Calculated properties

At the HSE06-D3(BJ)//r²SCAN+rVV10 with a ωB97M-V cluster correction level, the etch step (*O)2SiF2 + H(g) → (*O)SiHF2 + *O• (H• breaking the Si-O back bond, from the Si side; once the site has reacted with 1 HF) on α-cristobalite SiO2(101) at a surface fluorine density of 4.9 nm⁻² (surface unit cell of 1.63 nm²) (remark: not checked against measurements) shows an adsorption energy before reaction (negative if bound) of -0.01 eV.
At the HSE06-D3(BJ)//r²SCAN+rVV10 with a CCSD(T) cluster correction level, the reaction Si-H* + SiH3(NSi2H6) → Si-SiH3* + disilazane (ligand exchange on a hydrogen-ended surface) on Si(100)-(2×1), with one H on each dimer atom (1.18 nm² cell) (remark: not checked against measurements) shows a reactant adsorption energy (negative if bound) of -0.58 eV, a final-state energy with the by-product desorbed, referenced to the isolated reactants of 0.24 eV, a reaction energy from isolated reactants to adsorbed products (before desorption) of -0.12 eV and an E_des of the gas-phase product of 0.37 eV.